compound & case & method & remark & result \\
\hline
solid Ga(C4H11N)(Me)Cl2 (C4H11N has SMILES CC(C)(C)N) & molecular crystal, space group P212121, 4 formula units per primitive cell, hypothetical packing copied from the Al analogue & rev-vdW-DF2 & - & mean Ga-Cl bond length 2.246 Å; mean Ga-C bond length 1.954 Å; mean Ga-N bond length 2.039 Å; shortest intermolecular Cl-H contact 2.51 Å; shortest intermolecular H-H contact 2.29 Å; shortest intermolecular C-H contact 2.95 Å \\
gas-phase dissociative electron attachment e⁻ + BH2(NEtMe) → BH2 + NEtMe⁻ & - & CCSD(T)//ωB97X-D3(BJ) & not checked against measurements & thermochemical threshold energy at 0 K 5.01 eV \\